{"compound": "brownmillerite Ca2Al2O5", "system": "ion: H, by: interstitial, directions: 1", "method": "r2SCAN (on a learned potential's structures, which DFT didn't relax again where its forces were small, with any size correction from that potential's own relaxations)", "remark": "here with no correction for the supercell's size", "diffusion barrier of interstitial hydrogen along the most favourable path [eV]": 0.397}
{"compound": "Cu7GaAl4", "space_group": "P-1", "system": "ion: H, by: interstitial, directions: 1", "method": "r2SCAN (on a learned potential's structures, which DFT didn't relax again where its forces were small, with any size correction from that potential's own relaxations)", "diffusion barrier of interstitial hydrogen along the most favourable path [eV]": 0.35}
{"compound": "rutile TiO2", "space_group": "P42/mnm", "system": "ion: H, by: interstitial, directions: 1", "method": "r2SCAN (on a learned potential's structures, which DFT didn't relax again where its forces were small, with any size correction from that potential's own relaxations)", "diffusion barrier of interstitial hydrogen along the most favourable path [eV]": 0.674}
{"compound": "CaV2O6", "space_group": "C2/m", "method": "r2SCAN (on a learned potential's structures, which DFT didn't relax again where its forces were small, with any size correction from that potential's own relaxations)", "diffusion barrier of interstitial hydrogen along the most favourable path [eV]": 0.33}
{"compound": "Fe2TiO5", "space_group": "Cmcm", "method": "r2SCAN+U (on a learned potential's structures, which DFT didn't relax again where its forces were small, with any size correction from that potential's own relaxations)", "diffusion barrier of interstitial hydrogen along the most favourable path [eV]": 0.513}
{"compound": "BaSr4O5", "space_group": "C2/m", "method": "r2SCAN (on a learned potential's structures, which DFT didn't relax again where its forces were small, with any size correction from that potential's own relaxations)", "remark": "here with no correction for the supercell's size", "diffusion barrier of interstitial hydrogen along the most favourable path [eV]": 0.561}
{"compound": "La3PbSn6", "space_group": "Cmmm", "system": "ion: H, by: interstitial, directions: 1", "method": "r2SCAN (on a learned potential's structures, which DFT didn't relax again where its forces were small, with any size correction from that potential's own relaxations)", "diffusion barrier of interstitial hydrogen along the most favourable path [eV]": 0.33}